* AuCu6Sn5 (Pm): r2SCAN D(E) averaged from about 0.4 eV below to about 0.4 eV above EF 0.348 states/eV per atom